DFT results

Calculations on CuInSiS4 [I-4] with hybrid DFT (HSE06) yield a calculated band gap of 2.72 eV.
With DFT (PBE), we obtain for Ce2B7C [P4bm] a volume of 10.2 Å³/atom.